| compound | symmetry | case | theory | result |
|---|---|---|---|---|
| ZrPtSSe3 | Pm | - | BEEF-vdW | V/N 24.9 Å³/atom |
| trigonal HfSn2PtS8 | P3m1, No. 156 | under biaxial strain of +2.4% in the (0001) plane | r2SCAN+rVV10 | strain along the (0001) plane normal -2.028 % |